At the r²SCAN+SOC level, PdPt5Ag2 in Immm (uniaxial strain ∥ [001]: -1.6%) shows a density of states within about 0.2 eV of the Fermi level of 0.862 states/eV per atom.
According to DFT (LDA), InGa2AsSb2 in P3m1 has a density of states within about 0.2 eV of the Fermi level of 0.085 states/eV per atom.